Computed values

HSEsol gives seligmannite PbCuAsS3 an electronic permittivity of 7.98.